{"compound": "reaction Hf(N(CH3)2)3(NH3)(Cp)* → Hf(N(CH3)2)2(NH3)(Cp)* + N(CH3)2* on Hf/N-terminated HfN(100)", "method": "harmonic transition-state theory on RPBE//rev-vdW-DF2", "lg(k_fwd/s⁻¹) at 200 °C": 5.2, "lg(k_fwd/s⁻¹) at 300 °C": 6.6, "lg(k_fwd/s⁻¹) at 400 °C": 7.6, "log10 of the reverse reaction rate per site in s⁻¹ at unit coverages and 300 °C": -1.4}